- zincblende gallium monoarsenide, Si_Ga-Zn_Ga complex, charge 0, atom: As with 1 Si at 2.37 Å, 2 Ga at 2.47 Å and 1 Zn at 2.48 Å, 2.4 Å from the defect: HSE06 ΔSCF on r2SCAN geometries (remark: such values missed their lab check; one k-point can split like atoms by about 0.3 eV) core-level As 3d binding-energy shift (relative to the perfect crystal) 0.09 eV